Calculated properties

Calculations on thermal ALD of Ir on Ir(111) from IrCl(CO)3, then O2, then NH3 (doses: 10 Pa for 2 s then 100 Pa for 10 s then 100 Pa for 10 s, with 5 s purges) with a mean-field microkinetic model on optB88-vdW//rev-vdW-DF2 (worse than guessing on published processes) (remark: this model missed its lab check; the model has no sink for the precursor's carbon, so any that stays limits growth; self-limited growth) yield a net Ir gain per ALD cycle at a substrate temperature of 200 °C of 3.6 atoms/nm².